First-principles data

According to r²SCAN+U, tetragonal calcium yttrium scandium oxide CaYScO4 (space group P4_122, tetragonal) has a mass per unit volume of 3.89 g/cm3.